First-principles data

Within r2SCAN+rVV10, InRh2Te (P21/c) is found to have an elastic shear modulus of 53 GPa and a Young's modulus of 139 GPa.
Ni9Sb2Si (P4/mmm) was studied in r²SCAN, where its elastic shear modulus equals 82 GPa and its Young's modulus equals 217 GPa.
Co2Al5 (P63/mmc) was studied in r²SCAN, where its elastic shear modulus equals 96 GPa and its Young's modulus equals 236 GPa.
Ba2O9V3 (P21) was studied in r²SCAN, where its elastic shear modulus equals 31 GPa and its Young's modulus equals 77 GPa.